First-principles data

We ran r²SCAN on Al substituting for B in Ca2IrB in R3m (1 in 13) (remark: doubtful) and found that its substitution energy E_sub is -0.51 eV.
When the (001) surface of Ru2Si in C2/m (16.2 Å film) is calculated with r2SCAN+rVV10, the D(E) averaged from about 0.2 eV below to about 0.2 eV above EF is 0.651 states/eV per atom.
When a neutral hydrogen interstitial defect (H_i) in orthorhombic SnAg2GeTe4 in No. 42 (32-atom cell, from the pure elements) is calculated with r2SCAN+SOC (remark: doubtful: it includes the strain energy of another functional's geometry), the formation energy is 0.81 eV.
We ran HSEsol on a neutral vacant boron site (VB) in hexagonal MnTaB4 in No. 191 (48-atom cell) and found that its D(E) averaged from about 0.4 eV below to about 0.4 eV above EF is 0.188 states/eV per atom, its near-EF spin polarization is 10.12 % and its maximum spin magnetic moment on a single atom is 3.547 μB.